Computed values

Cr1 Ir3 (Pm-3m), substitutional niobium impurity at the chromium site (Nb_Cr), 1/8 substitution
functional: BEEF-vdW
DOS within ~0.4 eV of EF: 0.784 states/eV per atom
spin polarization near the Fermi level: 36.57 %
highest spin moment of any atom: 1.894 μB